Ag3Cu (P-6m2), (11-20) surface, 8.4 Å film by DFT-PBEsol → N(E) within ~0.2 eV of EF 0.286 states/eV per atom
(1 0 0) CuPd₂Hf surface (I4/mmm, no. 139), 9.8 Å thick by r2SCAN+SOC → N(E) within ~0.2 eV of EF 0.670 states/eV per atom
InZnScMg (F-43m, no. 216) by rMS-RPBEl → N(E) within ~0.2 eV of EF 0.352 states/eV per atom, average electron speed at the Fermi level 5.700 10⁵ m/s
La2PdAs (Cmcm), (001) surface, 6.5 Å film by HSEsol → N(E) within ~0.2 eV of EF 0.615 states/eV per atom
(1 0 0) Ni₂Si surface (P4/nmm, no. 129), 15.3 Å thick by DFT (LDA) → N(E) within ~0.2 eV of EF 0.304 states/eV per atom
(1 0 0) Zn₈Cu surface (I4/mmm, no. 139), 8.0 Å thick by DFT-r2SCAN (remark: doubtful) → N(E) within ~0.2 eV of EF 0.363 states/eV per atom
Ag7Cu2 (C2/m), (100) surface, 8.6 Å film by DFT-PBEsol → N(E) within ~0.2 eV of EF 0.282 states/eV per atom
IrNiSi4 (R-3m), (11-20) surface, 3.9 Å film by DFT-r2SCAN → N(E) within ~0.2 eV of EF 0.409 states/eV per atom
CaMgY2, (110) film, about 8 Å thick (on the ordered crystal's own axes), with Ba for the outermost Ca by DFT-r2SCAN → N(E) within ~0.2 eV of EF 1.520 states/eV per atom
(10-10) BiSc₂Se surface (R-3m, no. 166), 3.4 Å thick by DFT-PBEsol → N(E) within ~0.2 eV of EF 1.215 states/eV per atom
(1 1 0) WNb surface (Amm2, no. 38), 8.3 Å thick by DFT-r2SCAN → N(E) within ~0.2 eV of EF 0.863 states/eV per atom
(1 0 0) Pd₂Ca₄N surface (I4/mmm, no. 139), 7.0 Å thick by rev-vdW-DF2 (remark: doubtful: the k-mesh, or the interpolation on it, may be too coarse) → N(E) within ~0.2 eV of EF 0.360 states/eV per atom